First-principles data

Si2CO6 (space group I41/amd) by r2SCAN+rVV10 => E_form -2.48 eV per atom